Q: What does r2SCAN give for monoclinic In2 O5 Sr2 [C2/m]?
A: The percent change of axes for 1 percent of volume (a) is 0.45, the percent change of axes for 1 percent of volume (b) is 0.13 and the percent change of axes for 1 percent of volume (c) is 0.48.

Task: estimate the r2SCAN result for tetragonal silica [I-42d].
Answer: percent change of axes for 1 percent of volume (a) 0.45 and percent change of axes for 1 percent of volume (c) 0.10

Q: What does r2SCAN+rVV10 give for β-lead(II) oxide?
A: The percent change of axes for 1 percent of volume (a) is 0.58, the percent change of axes for 1 percent of volume (b) is 0.38 and the percent change of axes for 1 percent of volume (c) is 0.04.

Task: estimate the r2SCAN result for orthorhombic Ca1 Ga3 La1 O7 [Cmm2].
Answer: percent change of axes for 1 percent of volume (a) 0.39, percent change of axes for 1 percent of volume (b) 0.27 and percent change of axes for 1 percent of volume (c) 0.35

Task: estimate the r2SCAN+U result for alpha-iron(III) fluoride.
Answer: percent change of axes for 1 percent of volume (a) 0.52 and percent change of axes for 1 percent of volume (c) -0.05

Task: estimate the r2SCAN+rVV10 result for monoclinic selenium monosulfide [C2].
Answer: percent change of axes for 1 percent of volume (a) 0.33, percent change of axes for 1 percent of volume (b) 0.47 and percent change of axes for 1 percent of volume (c) 0.20

Q: What does r2SCAN give for monoclinic Cu1 Nb1 Te2 [P2_1/m]?
A: The percent change of axes for 1 percent of volume (a) is 0.40, the percent change of axes for 1 percent of volume (b) is 0.33 and the percent change of axes for 1 percent of volume (c) is 0.36.

Task: estimate the r2SCAN+rVV10 result for orthorhombic SiS2 [Ibam].
Answer: percent change of axes for 1 percent of volume (a) 0.52, percent change of axes for 1 percent of volume (b) 0.41 and percent change of axes for 1 percent of volume (c) 0.07

Q: What does r2SCAN give for Sr2V2O7 [C2/m]?
A: The percent change of axes for 1 percent of volume (a) is 0.09, the percent change of axes for 1 percent of volume (b) is 0.61 and the percent change of axes for 1 percent of volume (c) is 0.36.

Task: estimate the r2SCAN result for hexagonal F6 K3 N1 O3 Si1 [P6_3/mmc].
Answer: percent change of axes for 1 percent of volume (a) 0.28 and percent change of axes for 1 percent of volume (c) 0.43

Q: What does r2SCAN give for palmierite-type strontium orthovanadate?
A: The percent change of axes for 1 percent of volume (a) is 0.43 and the percent change of axes for 1 percent of volume (c) is 0.13.

Q: What does r2SCAN give for vimsite (calcium metaborate dihydrate)?
A: The percent change of axes for 1 percent of volume (a) is 0.37, the percent change of axes for 1 percent of volume (b) is 0.48 and the percent change of axes for 1 percent of volume (c) is 0.14.